Computed values

Within MACE-MPA-0+D3(BJ) (machine-learned potential), HgMg4Se2Te3 (R3m) (-1.6% uniaxial strain along [11-20]) is found to have an average volume per atom of 30.5 A^3/atom.

cubic TiCoPtAl (F4̄3m, #216) was studied in WC, where its frequency of the lowest Γ-point optical mode (negative values denote imaginary frequencies) equals 129.8 cm^-1.

rhombohedral Ni₅CuSb₂ (R3m, #160) (R3m configuration, 25% heteroatomic pairs) was studied in r2SCAN, where its average volume per atom equals 13.6 A^3/atom.

hexagonal LaErNi₄Ga₂ (P6̄m2, #187) was studied in PET-OMat-S (machine-learned potential), where its bulk modulus equals 88 GPa.